DFT results

- Mg2SnSiP4 [I-4]: DFT (PBEsol) (remark: without LO-TO splitting) top zone-centre optical mode 461 1/cm
- Heusler TiCu2Al, substitutional Ni impurity at the Al site, 1 in 8: HSE06 hybrid DFT N(E) within ~0.4 eV of EF 0.291 states/eV per atom
- Bi3InTe6 [Cmc21]: r2SCAN meta-GGA hole effective mass (harmonic mean over directions) 0.406 mₑ
- NbPt2 [Immm], (110)-oriented surface, 4.6 Å film: HSE06 hybrid DFT (remark: doubtful: it includes the strain energy of another functional's geometry) surface energy γ 1.9 J/m²
- CoPd, (10-10) film, about 9 Å thick ({211} on the underlying cubic axes): HSE06 hybrid DFT magnetic moment per atom 1.1 μB/atom
- HgZn2CdS4 [Pm]: vdW-DF3-opt1 hole effective mass (harmonic mean over directions) 0.232 mₑ, ΔH_mix relative to HgZn3S4 (Amm2) and HgCd3S4 (Amm2) 16.66 meV atom⁻¹
- SrP2 [P21/c], (001) surface, 5.9 Å film: DFT-LDA IP 3.9 eV
- ScZrRu2 [Fm-3m], neutral Ru antisite on the Zr site, 32-atom cell, from the pure elements: LAK (remark: doubtful: it includes the strain energy of another functional's geometry) E_f 2.1 eV